Computed values

[LAK with a full core hole on r²SCAN geometries] amorphous InGaZnO4 (cooled at 3 K/ps), O atom (neighbours Ga at 1.93 Å (which has 4 O), Ga at 1.98 Å (5 O), Zn at 2.06 Å (4 O), In at 2.33 Å (6 O); 2.44 Å from the defect) at an O vacancy (charge 0; the missing O was bonded to 1 In, 1 Ga and 2 Zn; nearest metals Zn at 1.4 Å, Zn at 1.7 Å, In at 2.3 Å, Ga at 2.7 Å and Ga at 3.1 Å), 1 eV broadening, energy scale calibrated to ZnO's measured peak (remark: not checked against measurements; a learned potential made the glass; includes a lasting rearrangement of the glass): peak absorption cross section at the oxygen K edge (1st peak out of 3) = 1.41 Mb, absolute height of the 2nd of 3 peaks in the oxygen K-edge absorption spectrum = 0.66 Mb, oxygen K-edge X-ray absorption cross section at peak 3 of 3 = 0.64 Mb
[LAK with a full core hole on r²SCAN geometries] non-crystalline In-Zn oxide of metal composition In:Zn = 1:1, O atom (of a hydroxyl; neighbours In at 2.15 Å (which has 6 O), In at 2.16 Å (5 O), In at 2.64 Å (6 O); H at 0.970 Å; 0.97 Å from the defect) at interstitial H (charge +1; as a hydroxyl; nearest metals In at 2.5 Å, In at 2.6 Å, In at 2.9 Å, In at 3.2 Å and Zn at 3.2 Å), 1 eV broadening, energies calibrated against the measured ZnO peak (remark: not checked against measurements; a learned potential made the glass; includes a lasting rearrangement of the glass): peak absorption cross section at the oxygen K edge (1st peak out of 2) = 1.72 Mb, absolute height of the 2nd of 2 peaks in the oxygen K-edge absorption spectrum = 0.68 Mb
[r²SCAN with half a core hole] amorphous In-Ga-Zn oxide (In:Ga:Zn = 1:1:4), O atom (of a hydroxyl; neighbours Ga at 1.90 Å (which has 4 O), Zn at 2.04 Å (4 O); H at 0.981 Å; 0.98 Å from the defect) at interstitial H (charge +1; as a hydroxyl; nearest metals Ga at 2.4 Å, Zn at 2.6 Å, In at 2.6 Å, Ga at 3.1 Å and Ga at 3.5 Å), 1 eV broadening, energy scale calibrated to ZnO's measured peak (remark: not checked against measurements; a learned potential made the glass): peak absorption cross section at the oxygen K edge (1st peak out of 2) = 1.55 Mb, absolute height of the 2nd of 2 peaks in the oxygen K-edge absorption spectrum = 0.44 Mb
[r²SCAN with a full core hole] non-crystalline In-Ga oxide of metal composition In:Ga = 3:1, O atom (neighbours Ga at 1.85 Å (which has 4 O), In at 2.19 Å (5 O), In at 2.21 Å (6 O), In at 2.34 Å (5 O)), defect-free, melt-quenched sample 3, broadened by 1 eV, energy scale aligned to the experimental peak of ZnO (remark: not checked against measurements; a learned potential made the glass): peak absorption cross section at the oxygen K edge (1st peak out of 3) = 1.03 Mb, absolute height of the 2nd of 3 peaks in the oxygen K-edge absorption spectrum = 0.82 Mb, oxygen K-edge X-ray absorption cross section at peak 3 of 3 = 0.84 Mb
[r²SCAN with a full core hole] a-InGaZnO (In:Ga:Zn = 1:3:6), O atom (neighbours Ga at 1.87 Å (which has 4 O), Zn at 1.97 Å (4 O), Zn at 1.97 Å (4 O), Zn at 2.25 Å (5 O)), defect-free, melt-quenched sample 2, broadened by 1 eV, energy scale aligned to the experimental peak of ZnO (remark: not checked against measurements; a learned potential made the glass): peak absorption cross section at the oxygen K edge (1st peak out of 3) = 1.12 Mb, absolute height of the 2nd of 3 peaks in the oxygen K-edge absorption spectrum = 0.85 Mb, oxygen K-edge X-ray absorption cross section at peak 3 of 3 = 0.60 Mb
[LAK with a full core hole on r²SCAN geometries] a-InGaZnO (In:Ga:Zn = 1:1:2), O atom (neighbours Ga at 1.82 Å (which has 4 O), Zn at 1.90 Å (5 O), Zn at 2.03 Å (4 O), Zn at 2.22 Å (5 O)), defect-free, melt-quenched sample 4, broadened by 1 eV, energy scale aligned to the experimental peak of ZnO (remark: not checked against measurements; a learned potential made the glass): peak absorption cross section at the oxygen K edge (1st peak out of 3) = 0.93 Mb, absolute height of the 2nd of 3 peaks in the oxygen K-edge absorption spectrum = 0.92 Mb, oxygen K-edge X-ray absorption cross section at peak 3 of 3 = 0.41 Mb
[r²SCAN with half a core hole] a-InGaZnO (In:Ga:Zn = 2:1:2), O atom (neighbours Zn at 1.95 Å (which has 4 O), In at 2.06 Å (5 O), In at 2.16 Å (5 O), In at 2.64 Å (6 O)), defect-free, melt-quenched sample 4, broadened by 1 eV, energy scale aligned to the experimental peak of ZnO (remark: not checked against measurements; a learned potential made the glass): peak absorption cross section at the oxygen K edge (1st peak out of 3) = 0.96 Mb, absolute height of the 2nd of 3 peaks in the oxygen K-edge absorption spectrum = 0.92 Mb, oxygen K-edge X-ray absorption cross section at peak 3 of 3 = 0.35 Mb
[LAK with a full core hole on r²SCAN geometries] amorphous In2O3, O atom (neighbours In at 2.09 Å (which has 6 O), In at 2.15 Å (5 O), In at 2.17 Å (5 O), In at 2.22 Å (6 O)), defect-free, quenched sample 4, 1 eV broadening, energy scale calibrated to ZnO's measured peak (remark: not checked against measurements; a learned potential made the glass): peak absorption cross section at the oxygen K edge (1st peak out of 3) = 0.70 Mb, absolute height of the 2nd of 3 peaks in the oxygen K-edge absorption spectrum = 0.78 Mb, oxygen K-edge X-ray absorption cross section at peak 3 of 3 = 0.84 Mb